First-principles data

amorphous Ga-Zn oxide (Ga:Zn = 1:5), Zn atom (bonded to 4 O at 1.91 to 2.40 Å), defect-free, quenched sample 5 by r2SCAN with semicore states (remark: such values missed their lab check; a learned potential made the glass) -> quadrupole coupling C_Q of ⁶⁷Zn 44.7 MHz
amorphous oxide of In and Zn in the atomic ratio 1:2, Zn atom (bonded to 4 O at 1.87 to 2.09 Å), pristine, quenched model 5 by LAK on r2SCAN geometries (remark: such values missed their lab check; a learned potential made the glass) -> quadrupole coupling C_Q of ⁶⁷Zn -23.4 MHz